First-principles data

Within r2SCAN+rVV10 with HSE06 band edges, Zr on La's site in KLaTe2 (R-3m) (in the growth that favours it most) (remark: further charges may be stable) is found to have a formation energy with Fermi level in mid gap of -0.02 eV.